Computed values

When neutral V_Ga (site 7 of 8) in a sheet of ordered GaTe0.5Se0.25S0.25 (supercell size: 32 atoms) is calculated with DFT-r2SCAN, the thickness excluding van der Waals radii is 5.333 Å, the average outward displacement of the defect's nearest neighbors is 0.083 Å and the largest atomic shift in the host crystal is 0.657 Å.

When neutral V_Cu (site 1 of 3) in intermetallic Mg4RhCu3 (P4/mmm, No. 123) (supercell size: 32 atoms) is calculated with DFT-HSE06, the density of states within about 0.4 eV of the Fermi energy is 0.332 states/eV per atom.

When the (010) surface of AgInSe2 (Pna21) (17.1 Å film) is calculated with optB86b-vdW, the VBM depth below vacuum is 5.60 eV.

When intermetallic HfAgCu (P4/mmm, No. 123) is calculated with WC, the mean atomic volume is 16.2 Å³ per atom.

We ran AM05 on In_Mg (site 1 of 2) in magnesium lead manganese oxide (Mg2PbMnO6) (R3, No. 146) (1 out of 8) (remark: doubtful) and found that its M_tot per cell is 11 μB.

We ran DFT-r2SCAN on Nb_Co in cobalt aluminum silicide (Co2AlSi2) (P-3m1, No. 164) (1 out of 12) and found that its unit-cell parameter a is 3.938 Å, its c-axis length is 4.606 Å, its avg. dopant–NN distance (11 neighbors) is 2.732 Å and its per-atom volume change ΔV/V_0 is 3.322 %.

We ran DFT-r2SCAN on a (001) slab of intermetallic Ti5MnIr6 (P2/m, No. 10) (13.2 Å thick) (remark: not the ground state) and found that its density of states within about 0.2 eV of the Fermi energy is 0.529 states/eV per atom, its near-E_F spin polarization is -14.81 % and its maximum site-projected spin moment is 3.859 μB.

When a (10-10) slab of intermetallic UAu2 (P6/mmm, No. 191) (4.1 Å thick) is calculated with DFT-r2SCAN (remark: not the ground state; doubtful: it includes the strain energy of another functional's geometry), the surface energy γ is 1.28 J m⁻².

We ran DFT-PBEsol on Al2SSe2 (Cm) (remark: doubtful: it relaxed to a cell whose proportions differ from the given one's by over 8%) and found that its Hill shear modulus is 20.25 GPa, its modulus of elasticity (Hill average) is 49.96 GPa, its Poisson's ratio (Voigt–Reuss–Hill average) is 0.234, its longitudinal wave velocity of the polycrystalline aggregate is 4.121 km s⁻¹, its polycrystalline transverse sound velocity is 2.429 km s⁻¹ and its θ_D from the mean sound velocity is 279.3 K.

When ordered SnS0.25Se0.5Te0.25 (P4mm, No. 99) is calculated with DFT-r2SCAN, the theoretical energy gap is 0.00 eV.

We ran mBEEF on Mo4ReS9Te (Cm) and found that its density of states within about 0.4 eV of the Fermi energy is 0.439 states/eV per atom, its near-E_F spin polarization is 4.27 % and its maximum site-projected spin moment is 0.357 μB.

When Zn_Au in intermetallic Pt9AuCu2 (P4/mmm, No. 123) (1 out of 4) is calculated with DFT-HSE06, the density of states within about 0.4 eV of the Fermi energy is 0.599 states/eV per atom.

We ran MGGAC on intermetallic ZrTaNb2 (P4/mmm, No. 123) and found that its density of states within about 0.4 eV of the Fermi energy is 1.400 states/eV per atom.

When Si_Pt (site 2 of 2) in D024 TiPt3 (P6_3/mmc, No. 194) (1 out of 24) is calculated with rev-vdW-DF2, the density of states within about 0.4 eV of the Fermi energy is 0.640 states/eV per atom.

When tantalum vanadium tungsten silicide (TaVWSi6) (Fmm2, No. 42) is calculated with PET-OMAD-S (machine-learned potential), the mean atomic volume is 13.5 Å³ per atom.

We ran DFT-PBEsol on Zn6TeS5 (P31m, No. 157) and found that its reciprocal of the direction-averaged inverse hole effective mass is 0.387 m_0 and its ΔH_mix relative to ZnTe (P63mc) and ZnS (P63mc) is 24.82 meV/atom.

We ran r²SCAN+SOC on Ir substituting for V in A15 V3Pd (Pm-3n) (1 in 24) (remark: doubtful: it includes the strain energy of another functional's geometry) and found that its substitutional energy is -0.86 eV.

We ran r²SCAN+SOC on strontium silver copper antimonide (SrAgCu2Sb2) (P-3m1, No. 164) (remark: doubtful: it includes the strain energy of another functional's geometry) and found that its formation energy is -0.35 eV/atom.

When Pt_Pd (site 1 of 2) in TiAl3-type Pd3In (I4/mmm, No. 139) (1 out of 24) is calculated with DFT-r2SCAN, the substitutional energy is 0.15 eV.

We ran DFT-HSE06 on barium calcium iron oxide (Ba2CaFeO6) (Fm-3m, No. 225) and found that its magnetization M is 0.40 μB per atom.

We ran MS-PBEl on Sc_Nb in NbVGe2Sb2 (P4mm, No. 99) (1 out of 4) (remark: doubtful: it includes the strain energy of another functional's geometry) and found that its substitutional energy is -0.32 eV.

We ran DFT-HSE06 on a (001) slab of yttrium iron fluoride (YFeF6) (Fm-3m, No. 225) (4.1 Å thick) and found that its mean nearest-neighbor separation is 1.952 Å, its film thickness measured between the outermost atomic centers is 3.618 Å and its shortest nearest-neighbor distance is 1.809 Å.

We ran DFT-r2SCAN on a (11-20) slab of Ti4C2SbP (P-6m2, No. 187) (6.3 Å thick) and found that its surface energy γ is 2.01 J m⁻².

We ran DFT-r2SCAN on a (001) slab of intermetallic CrPd3Au (C2/c, No. 15) (6.8 Å thick) (remark: not the ground state) and found that its theoretical energy gap is 0.00 eV.